Calculated properties

compound; case; functional; remark; result
gas-phase ligand exchange Ta((CH3)3CN)(N(CH3)2)3 + SiH2I2 → Ta((CH3)3CN)(N(CH3)2)2I + SiH2IN(CH3)2; -; PW6B95-D3(BJ)//ωB97X-D3(BJ); "not checked against measurements; a far lower saddle may exist"; ΔH_TS (298 K, singlet, step 2 of 2, vs. separated reactants) -31.0 kJ/mol
the gas-phase ligand exchange Mo(CH2CHCH2)Cp(CO)2 + TiCl4 → MoCpCl(CO)2 + Ti(CH2CHCH2)Cl3; -; r2SCAN-D4//ωB97X-D3(BJ); not checked against measurements; ΔH_TS (298 K, singlet, step 2 of 2, vs. separated reactants) 159.3 kJ/mol
gas-phase ligand exchange Ru(acac)2(CO)2 + BH3 → RuH(acac)(CO)2 + BH2OC(CH3)(CHC(CH3)(O)); acac: acetylacetonate; PW6B95-D3(BJ)//ωB97X-D3(BJ) (ωB97X-V for some structures); not checked against measurements; ΔH_TS (298 K, singlet, step 1 of 2, vs. separated reactants) -28.8 kJ/mol
gas-phase ligand exchange TiH(N(CH3)2)2Cl + SiH4 → TiH2(N(CH3)2)2 + SiH3Cl; -; r2SCAN-D4//ωB97X-D3(BJ); "not checked against measurements; a lower saddle may exist; one step's saddle wasn't found in DFT"; ΔH_TS (298 K, singlet, step 1 of 2, vs. separated reactants) 110.9 kJ/mol